Calculated properties

- monoclinic ordered Ga0.25Al0.75P0.75As0.25 in #8, at a (001) biaxial strain of -1%, indices referred to the ordered structure's axes: PBEsol lattice parameter a 12.80 Å, unit-cell edge length b 3.861 Å, lattice constant c 6.799 Å
- hexagonal Mn3Sn in #194: PBE (remark: doubtful: it includes the strain energy of another functional's geometry) formation energy 0.14 eV per atom
- ZrNbCN in R3m, neutral C vacancy, 28-atom cell: r2SCAN density of states N(E) averaged over approximately EF ± 0.4 eV 0.361 states/eV per atom
- rhombohedral gallium monotelluride (GaTe) in #160, ultrathin sheet, 2 layers thick: HSE06@PBE ionization potential 5.22 eV; vs experiment: GaTe (C2/m): ionisation energy 4.95 eV
- wurtzite lithium chloride(11-20), film 13.7 angstroms in thickness: HSE06@PBE EA 1.49 eV
- monoclinic ordered HfSe1.5Te0.5 in #11, neutral vacant Se site (site 1 of 3), pure-element reservoirs, 24-atom supercell: SevenNet-0+D3(BJ) (machine-learned potential) ΔEf 3.29 eV
- W3TeSe5, ultrathin sheet: PBEsol average in-plane Young's modulus of the sheet 119.1 N/m
- monoclinic ordered Al0.375In0.625N in #8: LDA (remark: doubtful: it includes the strain energy of another functional's geometry) formation energy -0.74 eV per atom